DFT results

Crystal & Space group & Case & Method & Remark & Result \\
\hline
pair of neutral Mg and Al atoms in vacuum & - & lowest electronic state found, head-on collision, by centre-of-mass energy & scalar-relativistic LDA & not checked against measurements & distance of closest approach (at 1 eV) 2.064 Å; distance of closest approach (at 3 eV) 1.841 Å; distance of closest approach (at 10 eV) 1.461 Å; distance of closest approach (at 30 eV) 1.093 Å; distance of closest approach (at 100 eV) 0.798 Å; distance of closest approach (at 300 eV) 0.584 Å \\
CO adsorbed at the fluorinated (10-10) face of wurtzite ZnO, 11.9 F per square nanometre & - & coverage 0.75 per nm², intact & r2SCAN+rVV10 & the surface is metastable, as it has a lower form; a bond of the surface opens & net Bader charge on the adsorbate 0.13 e; vacuum level shift on adsorption -0.31 eV \\
reaction Ir(acac)(CO)2* + O* → Ir(acac)(CO)* + CO2* on Ir(111) & - & acac: acetylacetonate & optB88-vdW//rev-vdW-DF2 & this method puts whole depositions too far uphill & reaction energy (each species adsorbed separately) 0.68 eV \\
silicon dangling bond back-bonded to three silicon atoms near the interface of HfO2 with Si(001) & - & 0.7 Å into the Si from interface 2, the lower (001) face of Si against HfO2, total charge +1, reaction: Si-H + H on an anion → bare Si + H2 & r2SCAN + transition-state theory with a kT/h prefactor & one path at one site in one model; may include a change elsewhere in the stack; the same calculation in HSE06 missed its lab check & log10 of the zero-point-corrected forward rate per second (at 125 °C) -8.0; log10 of the zero-point-corrected forward rate per second (at 400 °C) 0.8 \\
pristine Ru(0001) & - & Pt atom (in C2H6Pt; bonded to 2 C, and to 3 Ru of the surface) of reacted Pt(MeCp)Me3 (split into C2H6Pt (on Ru), C6H7 (on Ru) and CH3 (on Ru)), coverage 0.99 per nm² & PBEsol ΔSCF on r2SCAN+rVV10 geometries & not checked against measurements; other products may be lower; less sure for a transition metal in a compound & core-level Pt 4f7/2 binding-energy shift (relative to Pt bonded to 8 C in gaseous Pt(MeCp)Me3, after adding the adsorbate-free surface's work function) -1.93 eV \\
(101) surface of α-cristobalite SiO2 with Si-CH3 groups at a coverage of 4.9 nm⁻² & - & W atom (in F5W; bonded to 5 F, and to C of the surface) of reacted WF6 (split into CH3F5W (with CH3 from the slab, with no bond to the surface) and F (on Si)), coverage 0.61 per nm² & HSE06 ΔSCF on r2SCAN+rVV10 geometries & its lab check passed, but had no case like this; its calibration, in a metal, may not carry over; other products may be lower; less sure, as electrons probably drifted into a level that the hole pulls down; functionals disagree widely; less sure for a transition metal in a compound & core-level W 4f7/2 binding energy (from the vacuum level of the adsorbate-free surface, calibrated to one measured line) 43.69 eV \\
an extra Ru atom in amorphous Zr41Si11N48 & - & relaxed from the largest voids, mean over sites & PBEsol on r2SCAN geometries & not checked against measurements; a learned potential made the glass & solution energy (against bulk Ru) 0.35 eV \\
two-quintuple-layer α-In2Se3 slab with stacking sequence AcBbA-BcCaB and both tetrahedral sides adjoining the van der Waals gap & - & at +2% biaxial strain, sites lettered from the bottom, anions in capitals & rev-vdW-DF2 & not checked against measurements; a layer's own planes slip at some shifts, so it may keep its form only by symmetry & valence band maximum relative to the vacuum above -6.569 eV; conduction band minimum relative to the vacuum above -6.150 eV \\
rock-salt GaN co-doped with 4.17 at.% Ca and 4.17 at.% Hf (cation basis) & - & stress-free, one quasi-random Ga44Ca2Hf2N48 cell & PBEsol & not checked against measurements & lattice constant a 4.268 Å \\
diamond cubic Si & Fd-3m & Zn on Si's site next to interstitial Cu, charge +1, spin 1, about C3v symmetry, nucleus: Si with 4 Si at 2.36 to 2.37 Å, 3.79 Å from the atom with the most spin, mean of 6 alike & PBEsol on HSE06 geometries & the ground state is unsure; probably depends on the cell's size & net spin on the atom (in its Voronoi cell) 0.026 electrons \\
gas-phase dissociation MoO2Cl(OMe)⁻ → MoO2Cl⁻ + OCH3 & - & - & ωB97M-V//ωB97X-D3(BJ) & not checked against measurements; unsure, as CCSD(T) disagrees; a ground state's spin is unsure & dissociation energy at 0 K 3.55 eV \\
bare TiN(100) & - & reaction [C4H9O3P]H* + Ru(EtCp)2 → [C4H9O3P]Ru(EtCp)* + EtCpH (Ru(EtCp)2 = bis(ethylcyclopentadienyl)ruthenium) at a full inhibitor layer of butylphosphonic acid (bound by BuPO3H2 → PC4H10O3* + ½ H2; 5.6 per nm²), 1.78 nm² cell & r2SCAN+rVV10 & not checked against measurements; from a constrained structure, not a true saddle & transition-state energy (relative to the separated reactants) 8.85 eV \\